Computed values

[TASK] monoclinic Sn4PtS9Se (Cm, monoclinic), nanosheet, 2L (remark: doubtful): electron affinity = 4.8 eV
[r2SCAN] cubic BaSrTiSnO6 (F-43m, cubic) (remark: doubtful): electron effective mass = 3.24 m_e
[r2SCAN] rhombohedral Mg2Cd3S3Se2 (R3m, rhombohedral): calculated smallest direct gap = 1.462 eV
[HSE06] orthorhombic Ba2MgAs2 (Cmc21, orthorhombic), (100) surface, slab thickness = 4.5 Å: surface energy = 0.6 J/m2
[r2SCAN] tetragonal PdAg4Zn5 (P4/mmm, tetragonal), (101) surface, slab thickness = 12.1 Å: work function = 4.2 eV
[PET-OMat-S (machine-learned potential)] rhombohedral Ga4Al2PAs5 (R3, rhombohedral): bulk modulus = 63 GPa
[r2SCAN+rVV10] Sn4SO2Se3Te2 (Pm) (remark: doubtful: the cell and its end members may not have kept one structure): energy of mixing from Sn4S3Se3Te2 and Sn4O3Se3Te2 in the Pm structure = 23.51 meV/atom
[PBEsol+DMFT] hexagonal Mn6BSiGe (P-6, hexagonal): largest lasting moment of a d shell in the paramagnet = 2.689 μB, largest instantaneous moment of a d shell = 3.069 μB
[PET-OMat-S (machine-learned potential)] hexagonal SrPd2Ga (P63/mmc, hexagonal), H_i^0 center, 32-site supercell, all Δμ = 0 relative to the elemental phases: formation energy = -0.4 eV
[GAM] orthorhombic YbNi2AsP (Fmm2, orthorhombic): volume = 15 Å³/atom
[r2SCAN+D3(BJ)] SnS2 (R-3m), sheet, 3 layers: calculated smallest direct gap = 2.069 eV [measured: bulk SnS2 (CdI2 type (C6), P-3m1): smallest direct gap 2.88 eV (direct transition, optical absorption)]
[HSE06+D3] monoclinic ZrSn2S2Se4 (C2/m, monoclinic), nanosheet, 2L (remark: doubtful: differences from other cells or methods may come from unequal k-meshes, smearings or other settings): calculated band gap = 1.1 eV
[r2SCAN] monoclinic CuAgSnS2Se (P21, monoclinic): mean distance from Ag to its 4 nearest neighbours = 2.594 Å, mean distance from Cu to its 4 nearest neighbours = 2.330 Å
[HSE12s] hexagonal WAl5 (P6322, hexagonal), Sb_W center, 1 in every 8 substituted: density of states within about 0.4 eV of the Fermi level = 0.267 states/eV per atom
[r2SCAN] hexagonal VCo3Ni3 (P63/m, hexagonal), (10-10) surface, slab thickness = 11.4 Å (remark: doubtful): magnetic moment = 0.8 μB/atom
[PBEsol+DMFT] monoclinic Rh3Co5 (P2/m, monoclinic): calculated band gap = 0.0 eV
[r2SCAN] monoclinic Ga4BAs3Sb2 (Cm, monoclinic), Ge_Sb center (next to 2 B and 2 Ga), 1 in every 10 substituted: calculated widest gap near the Fermi level = 0.537 eV, calculated gap between filled and empty levels = 0.000 eV
[r2SCAN] trigonal Cd6STe5 (P3m1, trigonal), Bi_Te center (site 1 of 5), 1 in every 15 substituted: lattice constant a = 4.546 Å, lattice constant c = 22.54 Å, mean distance from the doped site to its 4 nearest neighbours = 2.844 Å, change in volume per atom = 0.278 %
[LDA] trigonal Sc3CoIn3Ge2 (P31m, trigonal): density of states within about 0.4 eV of the Fermi level = 0.470 states/eV per atom
[MACE-MPA-0 (machine-learned potential)] hexagonal CrRh3 (P-6m2, hexagonal), (11-20) surface, slab thickness = 4.0 Å: surface energy = 2.4 J/m2
[r2SCAN] Mg2Cd2S3Te (R3m), As substituting for Te, 1 in 4: lattice constant a = 4.170 Å, lattice constant c = 41.67 Å, mean distance from the doped site to its 4 nearest neighbours = 2.577 Å, change in volume per atom = -1.550 %
[SevenNet-l3i5+D3(BJ) (machine-learned potential)] MgZnAl4O8 (R3m), N substituting for O (next to 2 Al, 1 Mg and 1 Zn), 1 in 16: substitution energy = 5.6 eV
[MACE-MPA-0 (machine-learned potential)] Mg3CdSn2O8 (Imm2), neutral O vacancy (next to 1 Cd, 1 Mg and 2 Sn), 28-atom cell, from the pure elements: formation energy = 4.6 eV
[r2SCAN] trigonal Sr3Si5 (P31m, trigonal), He_i^0 center, periodic cell with 24 atoms: largest shift of a host atom = 0.060 Å